DFT results

Compound, Symmetry, Case, Method, Remark, Result
"hydroxylated monoclinic ZrO2(-111), with 4.5 bridging OH per nm²", -, "O atom (in Cl2HHfO; bonded to H and Hf, and to Zr of the surface) of the adsorbed product of the step O-HfCl3* + H2O → O-HfCl2(OH)* + HCl (earlier: HfCl4 binds at O-H and loses Cl as HCl), coverage 0.75 per nm²", PBEsol ΔSCF on r2SCAN+rVV10 geometries, not checked against measurements; the product may have lower forms, ΔBE(O 1s) vs. gas-phase H2O (reference O bonded to 2 H) -3.90 eV
reaction MoH2(EtCp)2* → MoH2(cyclo[C(CHCH3)CHCHCHCH])(EtCp)* + H* on Mo(110), -, -, harmonic transition-state theory on rev-vdW-DF2, this method missed its lab check on barriers; it probably has a faster way to split, "log10 of the forward rate coefficient in s⁻¹ at 200 °C 10.7; log10 of the forward rate coefficient in s⁻¹ at 300 °C 11.0; log10 of the forward rate coefficient in s⁻¹ at 400 °C 11.3; log10(k_rev/s⁻¹) at 300 °C, per site at unit coverages 4.0; log10 of the fraction of gas-phase collisions with the surface that lead to reaction at 300 °C 0.0"
NH3 on fluorinated TiO2(101) (anatase) carrying 5.2 terminal F and 5.2 bridging F per square nanometre, -, "undissociated, 0.86 molecules/nm²", rev-vdW-DF2//r2SCAN+rVV10, not checked against measurements, adsorption energy (negative if bound) -0.65 eV
gas-phase dissociation AlMePh → AlMe + Ph, -, -, B2GP-PLYP-D3(BJ)//ωB97X-D3(BJ), not checked against measurements, D_0 2.42 eV
Ga dangling bond back-bonded to three As atoms near the HfO2/GaAs(110) interface, -, "depth 0.9 Å in GaAs from interface 1, upper GaAs(110)/HfO2 interface", HSE06, one site in one model; this method failed its lab check on Si and SiC, "Franck–Condon (vertical) charge transition level, 0 → -1, above the GaAs valence band edge 1.64 eV; reorganisation energy released in charge state -1 after vertical charge transition from 0 0.56 eV; Franck–Condon (vertical) charge transition level, -1 → 0, above the GaAs valence band edge 0.41 eV; reorganisation energy released in charge state 0 after vertical charge transition from -1 0.67 eV; ΔQ (0/-1) 5.4 amu^½ Å"
PtAl2, Fm-3m, "interstitial Cl, under 1 bar each of HCl and H2, if no compound forms", PBEsol on rescaled r2SCAN geometries, "not checked against measurements; a lower, broken-up form of the interstitial isn't counted", log10 of the chlorine solubility (atoms per host atom) at 100 °C -43.9; log10 of the chlorine solubility (atoms per host atom) at 400 °C -25.7; log10 of the chlorine solubility (atoms per host atom) at 800 °C -17.1
amorphous In-Ga oxide (In:Ga = 1:2), -, "O atom (bonded to 2 In and 1 Ga; 2.73 Å from the defect) at interstitial H (charge -1; as H on metal; nearest metals Ga at 1.5 Å, Ga at 2.1 Å, In at 2.8 Å, Ga at 2.8 Å and In at 2.9 Å)", r²SCAN, such values missed their lab check; a learned potential made the glass; usually not the lowest form at this charge, C_Q(¹⁷O) 4.39 MHz; asymmetry parameter η of the electric field gradient tensor 0.37
TiCp(NH)Cl adsorbed on N/Ti-terminated TiN(100), -, -, rev-vdW-DF2, this method missed its lab check, "E_form (ref. Ti(s), CH4(g), HCl(g), NH3(g), H2(g)) 1.01 eV"